First-principles data

AMSET (on r²SCAN's bands) run on monoclinic Ba₃Sb₂S₇ (space group No. 15) finished: μ_n (photodiode) = 4.7 cm²/Vs, hole mobility in the photodiode = 1.6 cm²/Vs
AMSET (on r²SCAN's bands) run on monoclinic Mg₂As₂O₇ (space group No. 5) finished: μ_n (photodiode) = 31.0 cm²/Vs, hole mobility in the photodiode = 1.9 cm²/Vs